With mTASK, we obtain for tetragonal Ba$_{4}$Hf$_{3}$O$_{10}$ (space group I4/mmm) a conduction-band effective mass of 0.53 m_e.
With DFT (PBEsol), we obtain for As2SeSBr2 (space group Pm) (remark: doubtful) a conduction-band effective mass of 0.27 m_e.
Calculations on SrPb5Te6 (space group C2/m) (-1.5% biaxial strain in the (001) plane) with hybrid DFT (HSE06) yield a conduction-band effective mass of 0.16 m_e.
Calculations on orthorhombic Ba$_{3}$ZrTi$_{2}$O$_{9}$ (space group Amm2) (P = 6 GPa) with DFT (PBEsol) yield a conduction-band effective mass of 0.59 m_e.
With AM05, we obtain for tetragonal HfTa$_{2}$WO$_{10}$ (space group P4) (P = 10 GPa) a conduction-band effective mass of 1.82 m_e.
Calculations on rhombohedral Sc$_{2}$Al$_{3}$BN$_{6}$ (space group R3) (+2% isotropic strain within the (0001) plane) with hybrid DFT (HSE06) yield a conduction-band effective mass of 1.08 m_e.
Calculations on rhombohedral Pb$_{3}$Cd$_{2}$S$_{3}$Te$_{2}$ (space group R3m) (+1.5% axial strain in the [1-100] direction) with DFT (r2SCAN) yield a conduction-band effective mass of 0.23 m_e.
Calculations on tetragonal ordered Sc$_{0.6}$Ga$_{0.4}$N (space group I-4m2) (-3.6% isotropic strain within the (001) plane) with DFT (PBEsol) yield a conduction-band effective mass of 0.87 m_e.
With r2SCAN+rVV10, we obtain for rhombohedral Na$_{2}$SrBe$_{2}$F$_{8}$ (space group R-3m) a conduction-band effective mass of 0.56 m_e.
With DFT (PBEsol), we obtain for tetragonal Sr$_{4}$PbO$_{5}$ (space group I4) a conduction-band effective mass of 0.73 m_e.
Calculations on rhombohedral InGaMgO$_{4}$ (space group R3m) (+1.6% isotropic strain within the (0001) plane) with optB88-vdW yield a conduction-band effective mass of 0.22 m_e.
With GFN1-xTB (tight binding), we obtain for rhombohedral B$_{2}$PAs (space group R3m) (-1.2% isotropic strain within the (10-10) plane) a conduction-band effective mass of 0.40 m_e.
Calculations on triclinic C$_{6}$Al$_{2}$Cl$_{10}$N$_{2}$S$_{4}$ (space group P-1) (P = 2 GPa) with BEEF-vdW (remark: doubtful) yield a conduction-band effective mass of 1.95 m_e.
With DFT (PBEsol), we obtain for tetragonal AgSc$_{4}$AlSe$_{8}$ (space group P-42m) (-2.4% axial strain in the [100] direction) a conduction-band effective mass of 2.75 m_e.
Calculations on tetragonal Cs$_{2}$Ca$_{2}$AsSb (space group P4mm) with hybrid DFT (HSE06) yield a conduction-band effective mass of 0.23 m_e.
With HSE03, we obtain for tetragonal Mg$_{2}$SnGeP$_{4}$ (space group I-4) (remark: doubtful) a conduction-band effective mass of 0.40 m_e.